Computed values

MgO(111) covered with bridging OH at 13.1 per square nanometre, band of the antisymmetric Mg-O stretch of O bonded to Hf and three Mg (one mode per cell) at the reacting site after the step O-H* + Hf(NMe2)4 → O-Hf(NMe2)3* + HNMe2, in-plane cell area of 0.9 nm² | rev-vdW-DF2 (remark: the product may have lower forms) | bond length averaged over the stretching bonds 2.031 Å
amorphous multicomponent oxide with In, Ga and Zn cations in a mole ratio of 1:1:2, O atom (bonded to 1 Ga and 2 Zn; 3.66 Å from the defect) at interstitial H (charge -1; as a hydroxyl; nearest metals Zn at 2.5 Å, Ga at 2.5 Å, Zn at 2.6 Å, Ga at 2.7 Å and Zn at 2.8 Å) | HSE06 on r2SCAN geometries (remark: such values missed their lab check; a learned potential made the glass; metals trap two of the electrons, and in HSE06 such forms are almost never as stable as charge +1; includes a lasting rearrangement of the glass) | ¹⁷O C_Q 4.94 MHz
gas-phase proton-transfer reaction SiHCl3 + CH3C(O)OH → SiHCl2OC(CH3)(O) + HCl | CCSD(T)//ωB97X-D3(BJ) | ΔH of reaction at 298 K -5.4 kJ mol⁻¹
rupture of the Ti–O linkage of TiF3–OSi(OH)3 (a molecular model of titanium silicate) on reaction with HCl in water, 1 M pre-complexed etchant, +3 explicit H2O, new metal-ligand bond forms first | ωB97M-V/SMD//B3LYP-D4 (remark: this method missed its lab check; no saddle was found, so a constrained structure stands in for it; includes the metal's uptake of water; the metal may hold too few waters; forms with a further bridge, which can be much lower, were left out) | third-step (Ti–O bond scission) transition-state electronic energy relative to the reactants at infinite separation -52.9 kJ mol⁻¹